Simulation summary

We ran r2SCAN+rVV10 on tetragonal BaZrPb (space group I4/mmm) (non-spin-polarized) and found that its theoretical energy band gap is 0.00 eV.
We ran HSE on monoclinic Zn4Ti3O10 (space group C2/c) and found that its theoretical energy band gap is 3.97 eV.